DFT results

## wurtzite AlN in which Hf replaces 4.17% of the cations and C replaces 4.17% of the anions, stress-free, one quasi-random Al46Hf2C2N46 cell
r²SCAN+rVV10 results
ρ: 3.704 g cm⁻³
ω$_{eff}$,⊥ of the polar phonons (⊥ c): 668 cm^-1
effective polar phonon frequency along the c axis: 545 cm^-1

## ruthenium [P6$_{3}$/mmc, hexagonal], Ni solute–vacancy exchange jump into a neighboring Ru site, 2.7 Å jump with fractional vector 1, 1, 0
PBEsol results
remark: not checked against measurements
migration barrier: 1.59 eV

## outward diffusion of H at the Si-terminated TaSi2(10-12) surface, 1.0 H atoms/nm², from its most stable site up to 2.15 Å deep to that on the surface, no tunneling
rev-vdW-DF2 + harmonic transition-state theory results
remark: not checked against measurements
decadic logarithm of the 200 °C rate coefficient in s⁻¹: 12.1
decadic logarithm of the 300 °C rate coefficient in s⁻¹: 12.3
decadic logarithm of the 400 °C rate coefficient in s⁻¹: 12.5

## OH-terminated amorphous SiO$_{2}$ (4.1 OH nm⁻²), (cyclopentadienyl)tris(dimethylamido)hafnium adsorbed on a full inhibitor layer of methanesulfonic acid (bound by MeSO3H + OH* → CH3SO3* + H2O; 3.4 per nm²), 1.45 nm² cell
ωB97M-V//r²SCAN+rVV10 results
remark: not checked against measurements; one patch of a glass that a learned potential made; the slab has a lower form
ΔE$_{ads}$ for the molecularly adsorbed state (negative = stable): -0.85 eV

## gas-phase reaction Zr(NCO)4 → Zr(NCO)3 + NCO
r²SCAN-D4//PBE0-D3(BJ) results
remark: not checked against measurements
bond dissociation enthalpy at 298 K: 490.0 kJ mol⁻¹

## (0001) face of β-Si$_{3}$N$_{4}$, starting from 6.0 F nm⁻² and 6.0 NH nm⁻², following replacement of 4.0 N nm⁻² at a ratio of 3 F per N, removal of one surface atom as SiF4(g), 1.50 nm² cell
r²SCAN+rVV10 results
remark: not checked against measurements; a rebuilt layer, which a real surface needn't reach; an upper bound
removal energy of the most easily removed site found, with surface species providing any ligands: 0.83 eV

## scission of chemisorbed CH$_{2}$NH$_{2}$ into adsorbed CH$_{2}$NH and adsorbed H on CsCl-type RuSi(110) with Ru/Si termination
r²SCAN+rVV10//rev-vdW-DF2 results
remark: not checked against measurements
ΔE$_{r}$ (each adsorbed species calculated separately): 0.27 eV

## H–I bond scission of HI* to H* + I* over Mo(111)
optB88-vdW//rev-vdW-DF2 results
remark: the same calculation in rev-vdW-DF2 missed its lab check
intrinsic activation energy of the surface step, from the adsorbed reactant: 0.11 eV
apparent activation barrier, referenced to the gas-phase reactant: -0.65 eV

## monoclinic HfO2 [P21/c], Mg on Hf's site next to a vacancy of O, charge -1, spin 1/2, on the O site with 3 Hf at a mean 2.08 Å, about C1 symmetry, nucleus: O with 2 Hf at 1.99 to 2.01 Å and 1 Mg at 2.11 Å, 3.63 Å from the atom with the most spin
DD-PBE0 on HSE06 geometries results
isotropic part of the ¹⁷O hyperfine tensor: -12.6 MHz
¹⁷O anisotropic hfi parameter (A∥ − a)/2: -2.15 MHz
nuclear quadrupole coupling constant of ¹⁷O: 1.03 MHz
atomic spin population (Voronoi partitioning): 0.032 electrons

## amorphous Ga-Zn-O with Ga:Zn = 1:1, O atom (bonded to 2 Ga and 1 Zn at 1.86 to 1.98 Å), defect-free, quenched sample 1
LAK on r²SCAN geometries results
remark: such values missed their lab check; a learned potential made the glass
¹⁷O NMR quadrupolar coupling parameter C_Q: 4.64 MHz

## atomic H adsorbed on clean Si(100)-p(2×2) with buckled dimers, coverage 0.85 per nm²
ωB97M-V//r²SCAN+rVV10 results
remark: the same calculation in r2SCAN+rVV10 missed its lab check
E$_{slab}$+ads − E$_{slab}$ − E$_{ads}$,free: -3.24 eV
adsorption energy referenced to half a gas-phase H$_{2}$ molecule: -0.88 eV

## β-brass (CuZn) [Pm$\bar{3}$m, cubic]
RPBE//rev-vdW-DF2 results
remark: not checked against measurements; has imaginary modes
ΔG$_{f}$(200 °C), harmonic approximation: -0.088 eV/atom
ΔG$_{f}$(300 °C), harmonic approximation: -0.088 eV/atom
ΔG$_{f}$(400 °C), harmonic approximation: -0.089 eV/atom

## pair of neutral He and Sc atoms in vacuum, lowest electronic state found, classical scattering by the repulsive part of the potential, by centre-of-mass energy
scalar-relativistic Hartree-Fock results
remark: not checked against measurements
elastic momentum-transfer cross section Q$_{m}$ at 100 eV: 1.30 Å²
elastic momentum-transfer cross section Q$_{m}$ at 300 eV: 0.584 Å²
elastic momentum-transfer cross section Q$_{m}$ at 1000 eV: 0.212 Å²
elastic momentum-transfer cross section Q$_{m}$ at 3000 eV: 0.0649 Å²

## aqueous C$_{3}$H$_{11}$N$_{2}$⁺ ion, singlet, protonated at amine N; ligand, in any protonation state: 1,3-diaminopropane
ωB97M-V/SMD//B3LYP-D4 with 12 explicit outer waters results
mean sum of IAO partial charges on the outer water molecules: 0.03 e

## elementary step CO* → C* + O* on IrAl(110) (Al/Ir-terminated)
optB88-vdW//rev-vdW-DF2 results
remark: the same calculation in rev-vdW-DF2 missed its lab check
intrinsic activation energy of the surface step, from the adsorbed reactant: 2.82 eV
apparent activation barrier, referenced to the gas-phase reactant: 0.71 eV

## gas-phase reaction In(hfac) → In + hfac, hfac: hexafluoroacetylacetonato
a collision-limit estimate on ωB97M-V//PBE0-D3(BJ) results
remark: not checked against measurements; spin-orbit coupling is treated only roughly
log10 of the upper limit to the high-pressure-limit rate constant (s⁻¹) at 200 °C: -27.9
log10 of the upper limit to the high-pressure-limit rate constant (s⁻¹) at 300 °C: -20.0
log10 of the upper limit to the high-pressure-limit rate constant (s⁻¹) at 400 °C: -14.4